Computed values

With PBEsol (partly with r2SCAN force constants) + T-matrix and Boltzmann transport, we obtain for Sr on C's site in C in Fd-3m (charge +1, 3 unpaired electrons, no free-carrier scattering) (remark: the same calculation in r2SCAN missed its lab check on dopants that give free carriers; leaves out scattering by the defect's spin or reorientation; rough, as it's largely extrapolated to long waves; from a small supercell, whose images affect the defect strongly) a κ_L at 300 K with 1 × 10²¹ defects/cm³ of 92.6 W m⁻¹ K⁻¹. With LAK with a full core hole on r2SCAN geometries, we obtain for a hydroxyl's O at interstitial H (charge +1) in amorphous In-Zn oxide (In:Zn = 2:1) (remark: such values missed their lab check; a learned potential made the glass; some sites aren't minima in HSE06; some sites include a lasting rearrangement of the glass) a site-matched ΔE_0 of the O K edge onset relative to the pristine host, averaged over 10 sites bonded to 3 In of 2.07 eV, a mean shift of the O K-edge absorption onset for the 3 sites coordinated by 1 In and 1 Zn, relative to the same atom in the defect-free structure of 1.65 eV, a mean shift of the O K-edge absorption onset for the 4 sites coordinated by 1 In and 2 Zn, relative to the same atom in the defect-free structure of 1.80 eV, a 32-site average of the O K-edge NEXAFS centroid shift with respect to the same atom in the defect-free cell of 1.04 eV, a shift of the intensity-weighted mean energy of the oxygen K-edge absorption from the same atom's defect-free value, minimum over 32 sites of 0.69 eV and an O K-edge absorption centroid shift relative to the same atom without the defect, maximum over 32 sites of 1.65 eV. With r2SCAN+rVV10//rev-vdW-DF2, we obtain for the reaction Ni(CH2CHCH2)(Cp)* + H* → Ni(CH2CHCH2)* + CpH* on Al-terminated NiAl(100) (remark: this method puts whole depositions too far uphill) a reaction energy with each species adsorbed separately of -1.12 eV. Calculations on a C atom (bonded to 3 H and Si; one of 3 alike) of intact adsorbed SiHMe3 on clean (-111) face of HfO2 in the monoclinic phase (areal coverage of 0.76 per square nanometer) with PBEsol ΔSCF on r2SCAN+rVV10 geometries (remark: not checked against measurements) yield a core-level C 1s binding-energy shift (relative to C bonded to 3 H and Si in gaseous SiHMe3) of -0.22 eV. Calculations on Be on Ga's site next to Ti on Ga's site in β-Ga2O3 in C2/m (charge +1, spin 1/2, on the Ga site with 4 O at a mean 1.84 Å and the Ga site with 6 O at a mean 2.00 Å, about Cs symmetry, nucleus: Ti with 6 O at 1.87 to 2.10 Å, part of the defect, 3.51 Å from the atom with the most spin) with PBEsol on HSE06 geometries (remark: not checked against measurements) yield a nuclear quadrupole coupling constant C_Q of ⁴⁷Ti of 20.6 MHz. With RPBE//rev-vdW-DF2, we obtain for the reaction Al(Me-amd)Cl* → AlCl* + Me-amd* on Al/Cu-terminated θ-CuAl2(101) (Me-amd: N,N'-dimethylacetamidinate) (remark: the surface itself rearranges; DFT didn't follow the whole path) an intrinsic activation energy of the surface step, from the adsorbed reactant of 0.51 eV. Calculations on a C atom (in C2H5; bonded to 2 H and C, and to Ge of the surface; one of 2 alike) of the adsorbed product of the step ZnEt* → Zn* + Et* (earlier: ZnEt2 dissociates at its bond to Et) on pristine p(2×2)-reconstructed Ge(100) with buckled dimers (areal coverage of 0.78 per square nanometer) with PBEsol ΔSCF on r2SCAN+rVV10 geometries (remark: not checked against measurements; the product may have lower forms) yield a core-level C 1s binding-energy shift relative to C bonded to 3 H and C in gaseous ZnEt2 of -1.67 eV. Calculations on Cr migration by the vacancy mechanism in Zr in P63/mmc (on Zr's site, paired with a vacancy of Zr) with optB86b-vdW on r2SCAN geometries (remark: the same calculation in r2SCAN missed its lab check on differences between solutes) yield a diffusion activation energy at the equilibrium vacancy concentration of 2.93 eV and an activation energy of diffusion at a fixed vacancy concentration of 0.77 eV.